With r2SCAN, we obtain for EuIr2P (R-3m) a net magnetization of 0.00 μ_B/atom.
Calculations on CoAs2O7 (C2) with r2SCAN+U yield a net magnetization of 0.00 μ_B/atom.
With r2SCAN+rVV10, we obtain for LiBC (P63/mmc) a net magnetization of 0.00 μ_B/atom.
Calculations on La2NiWO6 (P21/c) with r2SCAN yield a net magnetization of 0.00 μ_B/atom.
Calculations on CsNaHfCl6 (F-43m) with r2SCAN+rVV10 yield a net magnetization of 0.00 μ_B/atom.
Calculations on KAlSn5 (Cmc21) with PBE yield a net magnetization of 0.00 μ_B/atom.
With r2SCAN, we obtain for Pd3Ge (I4/mcm) a net magnetization of 0.00 μ_B/atom.
Calculations on Rb2P3 (Fmmm) with PBE yield a net magnetization of 0.00 μ_B/atom.
With r2SCAN, we obtain for CaSc5O3 (P-3m1) a net magnetization of 0.00 μ_B/atom.
Calculations on Rb2NbVBr6 (P-3m1) with r2SCAN+rVV10 yield a net magnetization of 0.00 μ_B/atom.
With PBE, we obtain for InAs (P4/nmm) a net magnetization of 0.00 μ_B/atom.
Calculations on InTaF6 (R-3) with r2SCAN yield a net magnetization of 0.00 μ_B/atom.